RbAu3In4 (space group P4/mmm) | r²SCAN | formation energy: -0.32 eV per atom
TaZnGa2 (space group P4/mmm), spin-orbit: if heavy | Ziman's formula (on r2SCAN's electron-phonon coupling, with PBEsol's spin-orbit correction) | rise of the phonon-limited resistivity with temperature at 300 K in r2SCAN, with any correction for spin-orbit coupling: 0.346 % per K
chalcopyrite cadmium silicon diarsenide (space group I-42d) | HSE06 | lattice thermal conductivity along a at 300 K by the Boltzmann equation in HSE06: 8.71 W/(m K) | lattice thermal conductivity along b at 300 K by the Boltzmann equation in HSE06: 8.71 W/(m K) | lattice thermal conductivity along c at 300 K by the Boltzmann equation in HSE06: 7.93 W/(m K) | free path beyond which half of the heat is carried at 300 K by the Boltzmann equation in HSE06: 270.7 nm | mean lattice thermal conductivity with one isotope of each element at 300 K by the Boltzmann equation in HSE06: 8.57 W/(m K) | share of the heat-carrying phonons' scattering that is by four-phonon collisions at 300 K by the Boltzmann equation in HSE06: 13.1 %
ZnGaSnSb3 (space group I-42d) | r2SCAN+rVV10 | volume: 30.2 Å³ per atom
AgBe2GaSe4 (space group I-42m) | r²SCAN | bulk modulus: 69 GPa
Cd6PtO8 (space group Fm-3m) | r²SCAN | lattice thermal conductivity along a at 300 K by the Boltzmann equation in r2SCAN: 5.25 W/(m K) | lattice thermal conductivity along b at 300 K by the Boltzmann equation in r2SCAN: 5.25 W/(m K) | lattice thermal conductivity along c at 300 K by the Boltzmann equation in r2SCAN: 5.25 W/(m K) | free path beyond which half of the heat is carried at 300 K by the Boltzmann equation in r2SCAN: 62.4 nm | mean lattice thermal conductivity with one isotope of each element at 300 K by the Boltzmann equation in r2SCAN: 5.29 W/(m K) | share of the heat-carrying phonons' scattering that is by four-phonon collisions at 300 K by the Boltzmann equation in r2SCAN: 9.2 %
La2Au3In5 (space group Cmc21) | PBEsol | logarithmic mean energy of the phonons that couple: 7.6 meV | London penetration depth without defects: 77 nm | coherence length without defects: 1145 nm | product of λ and the phonons' mean square energy: 45 meV²
LaGaTe2 (space group P2_1/m) | r²SCAN | electronic permittivity by r2SCAN: 13.57
LaCoNi4 (space group Cmmm), j: 1.25, double counting: fixed, bands: r2scan, kelvin: 600 | r2SCAN+DMFT at 600 K with J = 1.25 eV and a fixed double counting | resistivity's change with a tenth of the assumed scattering rate: 35 % | paramagnet's electronic thermal conductivity at 600 K by DMFT: 19.3 W/(m K)
K4CoMo3O12 (space group P-1) | r2SCAN+U | largest atomic moment: 2.54 μB | magnetisation: 0.00 T | lead of parallel spins over the best other order: -1 meV per magnetic atom
Cu2SiSeS2 (space group Imm2) | B3LYP | magnetic moment: 0.00 μB per atom
Cr2(PO4)(P2O7) (space group C2/c) | r2SCAN+U | formation energy: -2.37 eV per atom
tin(II) tetrachloroaluminate (space group C2/c), (31-1) facet | r2SCAN+rVV10 | surface energy: 0.16 J/m²
NaGd2Se3 (space group C2/m) | r²SCAN | volume: 25.2 Å³ per atom
NdAgTe2 (space group P-42_1m) | r2SCANh | static dielectric constant: 17.8
ordered CuIn0.5Al0.5SeS (space group C2) | r²SCAN | shear modulus: 29 GPa | Young's modulus: 77 GPa
Ac5Rh2O12 (space group C2/m) | r²SCAN | magnetic moment: 0.00 μB per atom
AgZn2GaSe4 (space group I-42m) | a model fitted to full electron-phonon transport (PBEsol, on bands fitted to HSE06's, with spin-orbit coupling) | peak power factor with holes: 11 μW/(cm K²)
Mg7Au2Sn (space group R-3m) | r²SCAN | shear modulus: 8 GPa | Young's modulus: 23 GPa
Tl2AlF5 (space group P4/mmm) | r²SCAN | electronic permittivity by r2SCAN: 2.68
TaSbO5 (space group C2/c), (10-2) facet | r2SCAN+rVV10 | surface energy: 1.21 J/m²
Ba2SiSe4 (space group P21/m) | r²SCAN | volume: 30.9 Å³ per atom
CsCl-type RuGa | linear response in r2SCAN | electron-phonon coupling λ: 0.50
Li5Ni2O2F5 (space group I4/mmm) | r2SCAN+U | density: 3.90 g/cm³ | energy above competing phases: 32 meV/atom
Sc2Zr2N3 (space group C2/m) | anisotropic Eliashberg theory in r2SCAN | superconducting temperature by anisotropic Eliashberg theory in r2SCAN, with any correction for spin-orbit coupling: 0.1 K
TbV4Fe8 (space group I4/mmm) | r²SCAN | shear modulus: 71 GPa | Young's modulus: 182 GPa
BeSnP2 (space group I-42d) | PBEsol, with HSE06's band energies | acoustic phonons' share of the holes' resistance, to the nearest 5%: 10 % | momentum relaxation time of holes: 100 fs | hole mobility along c, where the crystal is tetragonal, trigonal or hexagonal: 380 cm²/(V s) | hole mobility from full matrix elements, along the best axis: 460 cm²/(V s) | size of the Seebeck coefficient with 10¹⁸ holes per cm³, by that model: 380 μV/K | holes' density-of-states mass on HSE06's bands: 0.46 mₑ
Sc3GaO6 (space group R-3), temperature: 300 | HSE06 | lattice thermal conductivity in its best direction at 300 K by the Boltzmann equation in HSE06: 12.65 W/(m K) | mean lattice thermal conductivity with one isotope of each element at 300 K by the Boltzmann equation in HSE06: 12.36 W/(m K) | share of the heat-carrying phonons' scattering that is by four-phonon collisions at 300 K by the Boltzmann equation in HSE06: 2.6 % | free path beyond which half of the heat is carried at 300 K by the Boltzmann equation in HSE06: 61.0 nm | lattice thermal conductivity along a at 300 K by the Boltzmann equation in HSE06: 12.65 W/(m K) | lattice thermal conductivity along b at 300 K by the Boltzmann equation in HSE06: 12.65 W/(m K)
Mg30CrVO32 (space group P4/mmm) | r2SCAN+U | density: 3.72 g/cm³ | energy above competing phases: 22 meV/atom
Hf4N (space group Pm-3m) | r²SCAN | volume: 18.2 Å³ per atom
LaThPb6 (space group P4/mmm) | r2SCAN, from the Fermi surface | mean plasma frequency: 5.75 eV
Ti2Nb2C3 (space group R-3m) | PBEsol | bulk modulus: 246 GPa